{"compound": "K₂LiOCl", "space_group": "No. 123", "method": "PBEsol", "remark": "doubtful", "hole mass (harmonic mean over directions) [m_e]": 1.942}
{"compound": "In₅GaAs₂P₄", "space_group": "No. 5", "method": "LDA", "hole mass (harmonic mean over directions) [m_e]": 0.069}
{"compound": "Fr₂PI₅", "space_group": "No. 107", "method": "BEEF-vdW", "hole mass (harmonic mean over directions) [m_e]": 2.231, "highest zone-centre vibration of the computed cell [cm⁻¹]": 304.4}
{"compound": "MgZn3STe3", "space_group": "Pmm2", "method": "r²SCAN", "remark": "doubtful", "hole mass (harmonic mean over directions) [m_e]": 0.552}
{"compound": "NbRuAs", "space_group": "No. 216", "method": "rSCAN", "hole mass (harmonic mean over directions) [m_e]": 0.611}
{"compound": "Sr4Y3Sc5O16", "space_group": "Pm", "method": "PBEsol", "hole mass (harmonic mean over directions) [m_e]": 2.090, "shear modulus (Hill average) [GPa]": 76.19, "Young's modulus (Hill average) [GPa]": 193.5, "highest zone-centre vibration of the computed cell [cm⁻¹]": 639.1, "energy of mixing from SrY2O4 and SrSc2O4 in the Pnma structure [meV/atom]": 18.25, "Poisson's ratio (Hill average)": 0.270}
{"compound": "In₅AlAs₆", "space_group": "No. 115", "method": "r²SCAN", "hole mass (harmonic mean over directions) [m_e]": 0.077}
{"compound": "LuBiO4", "space_group": "C2/c", "method": "r²SCAN+D3(BJ)-ATM", "hole mass (harmonic mean over directions) [m_e]": 2.895}
{"compound": "ZrTiHfS6", "space_group": "Cm", "method": "r²SCAN+D3(BJ)", "hole mass (harmonic mean over directions) [m_e]": 0.713}
{"compound": "YLuO2H2", "space_group": "P-4m2", "method": "r²SCAN", "hole mass (harmonic mean over directions) [m_e]": 1.596}
{"compound": "Na₂H₂SSe", "space_group": "No. 6", "method": "r²SCAN", "remark": "doubtful", "hole mass (harmonic mean over directions) [m_e]": 0.793}
{"compound": "BeCu₂GeTeSe₃", "space_group": "No. 1", "method": "r²SCAN+D3(BJ)", "hole mass (harmonic mean over directions) [m_e]": 0.230, "energy of mixing from BeCu2GeTe4 and BeCu2GeSe4 in the I-4 structure [meV/atom]": 15.07}